When the band of the antisymmetric C-H stretch of CH3 bonded to C (4 modes per cell) at the reacting site after the step ZnEt* → Zn* + Et* (earlier: ZnEt2 dissociates at its bond to Et) on bare (0001)-oriented Ru (lateral cell size 1.0 nm²) is calculated with r²SCAN+rVV10 (remark: such values missed their lab check in r2SCAN+rVV10; the product may have lower forms), the ν̃_harm of the band's lowest-wavenumber component is 3062 cm^-1 and the highest harmonic frequency in the band is 3096 cm^-1. We ran r²SCAN+rVV10 on the band of the bend of OH bonded to two Ir (2 modes per cell) at the reacting site after the step H2O → OH* + H* (H2O dissociates at a bond to H) on bare (111)-oriented Ir (lateral cell size 1.0 nm²) (remark: such values missed their lab check in r2SCAN+rVV10; the product may have lower forms) and found that its ν̃_harm of the band's lowest-wavenumber component is 763 cm^-1 and its highest harmonic frequency in the band is 793 cm^-1. When the band of the symmetric N-C stretch of CH3 bonded to N (4 modes per cell) at the reacting site after the step Hf(NMe2)4 → Hf(NMe2)3* + NMe2* on bare GaN(10-10) (1.0 nm² cell) is calculated with r²SCAN+rVV10 (remark: the product may have lower forms), the ν̃_harm of the band's lowest-wavenumber component is 902 cm^-1, the highest harmonic frequency in the band is 946 cm^-1, the vibrational wavenumber (harmonic, probing field normal to the surface) is 942 cm^-1 and the harmonic IR band position for light polarized parallel to the surface is 921 cm^-1. We ran r²SCAN+rVV10 on the band of the bend of OH bonded to Si (mixed with the Si-O stretch of OH bonded to Si; motion of the slab's own bonds; the higher in wavenumber of 2 such; 4 modes per cell) on Q³ α-cristobalite SiO2(101) surface (4.9 SiOH nm⁻²) (lateral cell size 1.6 nm²) (remark: such values missed their lab check in r2SCAN+rVV10) and found that its ν̃_harm of the band's lowest-wavenumber component is 981 cm^-1 and its highest harmonic frequency in the band is 986 cm^-1. When the band of the antisymmetric C-H stretch of CH3 bonded to C (6 modes per cell) at the reacting site after the step SiH3(NiPr2) → SiH3* + NiPr2* on bare (110)-oriented Mo (lateral cell size 1.1 nm²) is calculated with r²SCAN+rVV10 (remark: such values missed their lab check in r2SCAN+rVV10; the product may have lower forms), the ν̃_harm of the band's lowest-wavenumber component is 3090 cm^-1 and the highest harmonic frequency in the band is 3113 cm^-1. We ran r²SCAN+rVV10 on the band of the rock of CH3 bonded to C (mixed with the C-C stretch of CH3 bonded to C; the 3rd highest in wavenumber of 4 such; 4 modes per cell) at the reacting site after the step N-H* + Mo(NtBu)2(NMe2)2 → N-Mo(NtBu)2(NMe2)* + HNMe2 on β-phase Si3N4 (0001) surface with areal densities of 6.0 NH2/nm² and 6.0 NH/nm² (lateral cell size 1.5 nm²) (remark: such values missed their lab check in r2SCAN+rVV10; the product may have lower forms) and found that its ν̃_harm of the band's lowest-wavenumber component is 918 cm^-1 and its highest harmonic frequency in the band is 955 cm^-1. We ran r²SCAN+rVV10 on the band of the bend of OH bonded to two Al and Hf (the higher in wavenumber of 2 such; 2 modes per cell) at the reacting site before the step O-H* + O-Hf(OH)3* → (O)2Hf(OH)2* + H2O (earlier: HfCl4 binds at O-H and loses Cl as HCl, then H2O replaces the grafted group's Cl with OH, releasing HCl (three times)) on surface-hydroxylated α-Al2O3(0001) with bridge-bonded OH at an areal density of 15.3 nm⁻² (lateral cell size 1.4 nm²) (remark: such values missed their lab check in r2SCAN+rVV10) and found that its ν̃_harm of the band's lowest-wavenumber component is 1066 cm^-1 and its highest harmonic frequency in the band is 1091 cm^-1. We ran r²SCAN+rVV10 on the band of the umbrella of CH3 bonded to Si (3 modes per cell) at the reacting site after the step O-H* + SiMe3(NMe2) → O-SiMe3* + HNMe2 on AlN(10-10) with all Al on-top sites singly occupied by OH and all N on-top sites by H (lateral cell size 0.9 nm²) (remark: the product may have lower forms) and found that its ν̃_harm of the band's lowest-wavenumber component is 1251 cm^-1, its highest harmonic frequency in the band is 1267 cm^-1, its vibrational wavenumber (harmonic, probing field normal to the surface) is 1266 cm^-1 and its harmonic IR band position for light polarized parallel to the surface is 1253 cm^-1. When the band of the rock of CH3 bonded to Al (2 modes per cell) at the reacting site after the step O-H* + O-AlMe2* → (O)2AlMe* + CH4 (earlier: AlMe3 monomer binds at O-H and loses Me as CH4) on a-InGaZnO4 terminated by OH at an areal density of 6.9 nm⁻² (lateral cell size 1.2 nm²) is calculated with r²SCAN+rVV10 (remark: such values missed their lab check in r2SCAN+rVV10; one small patch, and a learned potential made the glass; noisy force constants; the product may have lower forms), the ν̃_harm of the band's lowest-wavenumber component is 676 cm^-1 and the highest harmonic frequency in the band is 683 cm^-1. We ran r²SCAN+rVV10 on the band of the rock of CH3 bonded to Si (the higher in wavenumber of 2 such; 3 modes per cell) at the reacting site after the step SiMe3(NMe2) → SiMe3* + NMe2* on bare Rh(111) (1.0 nm² cell) (remark: such values missed their lab check in r2SCAN+rVV10; the product may have lower forms) and found that its ν̃_harm of the band's lowest-wavenumber component is 815 cm^-1 and its highest harmonic frequency in the band is 836 cm^-1.